Task: estimate the PBEsol on HSE06 geometries result for the point defect Co_Ga in beta-gallium oxide (charge -1, spin 3/2, on the Ga site with 6 O at a mean 2.00 Å, about Cs symmetry, nucleus: Ga with 4 O at 1.81 to 1.87 Å, 3.34 Å from the atom with the most spin, mean of 2 alike) (remark: the isotropic part lacks core polarization).
Answer: Fermi contact term for ⁶⁹Ga 3.54 MHz and axial hyperfine coupling constant b of ⁶⁹Ga (with A∥ = a + 2b) 0.50 MHz

Task: estimate the DD-PBE0 on HSE06 geometries result for the point defect W_i in wurtzite gallium nitride in #186 (charge +3, spin 1/2, about Cs symmetry, nucleus: Ga with 3 N at 1.94 to 1.95 Å, 1 W at 2.40 Å and 5 Ga at 2.48 to 2.56 Å, part of the defect, 2.4 Å from the atom with the most spin) (remark: the isotropic part lacks core polarization).
Answer: Fermi contact term for ⁶⁹Ga -447 MHz and axial hyperfine coupling constant b of ⁶⁹Ga (with A∥ = a + 2b) -9.72 MHz

Q: What does r2SCAN on HSE06 geometries give for the O_i-Al_Zn complex in IGZO (InGaZnO4) in #10 (Ga and Zn ordered in rows, charge 0, spin 1/2, about C1 symmetry, nucleus: Ga with 5 O at 1.82 to 2.18 Å, 1.82 Å from the atom with the most spin) (remark: this charge is never the stable one; the isotropic part lacks core polarization; in a test radical the isotropic part was over 25% off the all-electron value)?
A: The Fermi contact term for ⁶⁹Ga is -69.4 MHz and the axial hyperfine coupling constant b of ⁶⁹Ga (with A∥ = a + 2b) is 1.31 MHz.